{"formula": "Ba2NiSi3", "sg": "P-62m", "case": "r2SCAN structure", "xc": "PBEsol + Boltzmann transport with a constant relaxation time", "remark": "the same calculation in r2SCAN missed its lab check on Hall coefficients for a constant mean free path; the mean Hall coefficient's sign depends on the scattering that is assumed; so anisotropic that a polycrystal's value can lie far from the mean", "ordinary R_H at 295 K (H ∥ a, low-field limit, negative if electron-like) [×10⁻¹⁰ m³/C]": 3.33, "low-field ordinary R_H (295 K, H ∥ c) [×10⁻¹⁰ m³/C]": 13.1, "direction-averaged ordinary low-field Hall coefficient R_H at 295 K (negative for electrons) [×10⁻¹⁰ m³/C]": 6.59}